## Eu1 F7 Sn1 [P2$_{1}$, no. 4]
DFT-HSE06 results
remark: doubtful: it includes the strain energy of another functional's geometry
energy of formation: -3.18 eV per atom

## Ag1 Au1 In2 Mg2 Te6 [P1, no. 1]
DFT-r2SCAN results
energy of mixing from MgAgInTe3 and MgAuInTe3 in the Cm structure: 0.873 meV/atom

## Gd1 Mn3 O12 V4 [Im-3, no. 204]
DFT-r2SCAN results
density of states within about 0.4 eV of the Fermi level: 0.350 states/eV per atom
spin polarisation near the Fermi level: 99.75 %
largest spin moment on one atom: 6.797 μB

## Ca1 Hf1 Mg14 [P-6m2, no. 187]
DFT-PBEsol results
density of states within about 0.4 eV of the Fermi level: 0.567 states/eV per atom

## Mo1 Se2 Te6 W3 [P3m1, no. 156], neutral helium in an interstitial position, 36-atom supercell, referenced to the pure elements
DFT-HSE06 results
remark: doubtful: it includes the strain energy of another functional's geometry
defect formation energy: 0.63 eV

## Ba2 Li3 N4 Nb1 [C2/c, no. 15]
DFT-PBEsol results
volume: 14.9 Å³ per atom

## Ag2 Ru1 Sc3 [P4/mmm, no. 123]
PET-OMAD-S (machine-learned potential) results
bulk modulus: 99 GPa

## zircon-type ytterbium orthovanadate, (110) surface plane, 9.9 Å slab
PET-OMat-S (machine-learned potential) results
surface energy: 0.76 J/m²

## Rh4Cu [R-3m], (10-11) surface, 9.2 Å film
HSE12s results
remark: doubtful
density of states within about 0.2 eV of the Fermi level: 0.805 states/eV per atom

## F2 Tl1 V1 [R-3m, no. 166]
DFT-PBEsol results
volume: 19.2 Å³ per atom

## Ag2 Cu5 Ni1 [Pmmm, no. 47], zinc-on-copper substitution (next to 2 Ag and 10 Cu), substitution level 1/20
PET-OMAD-S (machine-learned potential) results
substitution energy: -0.43 eV

## FePd2Cu [P4/mmm], (110) surface, 7.7 Å film
DFT-r2SCAN results
net moment: 0.95 μB per atom

## TiCo3 [C2/m], Ta substituting for Ti (site 1 of 2), 1 in 9
DFT-PBEsol results
density of states within about 0.4 eV of the Fermi level: 1.269 states/eV per atom
spin polarisation near the Fermi level: -45.15 %
net spin moment of the cell: 23.29 μB
largest spin moment on one atom: 1.089 μB

## LuInO3 [Pnma]
HISS+SOC results
computed smallest direct gap: 5.024 eV

## Ba1 Cl1 N1 Sr1 [R3m, no. 160]
PET-OMAD-S (machine-learned potential) results
energy of formation: -1.46 eV per atom

## Ba1 Ca2 Mg2 Sn2 [R-3m, no. 166], (10-11) surface plane, 4.3 Å slab
mBEEF results
remark: doubtful: it includes the strain energy of another functional's geometry
surface energy: 0.75 J/m²